First-principles data

According to DFT (PBEsol), a (10-10)-oriented film of Hf6Sb2As (about 13 Å thick (on the ordered crystal's own axes)) has a lattice constant a of 3.802 angstrom, a unit-cell parameter b of 7.463 angstrom, an average nearest-neighbor distance ⟨dNN⟩ of 2.766 angstrom and a vertical distance between the top and bottom atoms of 11.04 angstrom.